[SevenNet-0+D3(BJ) (machine-learned potential)] Al₅GaN₆ (space group P31m, No. 157), O_N (site 2 of 3), sublattice concentration 1/18: ΔE_sub = -2.21 eV
[PBE+D3] Al₄As₃Bi (space group P3m1, No. 156), Vac_As⁰ (site 1 of 3), supercell size: 32 atoms (remark: doubtful): total magnetic moment per cell = 0.477 μB, highest spin magnetic moment among all atomic sites = 0.039 μB
[GGA-PBE] hafnium oxide, slab cut parallel to the (001) plane, thickness of about 8 Å, with substitution of the outermost Hf by Si: IP = 7.25 eV
[PBE+D3] Sb₂Se₂Te (space group R3̄m, No. 166), two-dimensional crystal, thickness 1 layer: calculated direct band gap = 1.025 eV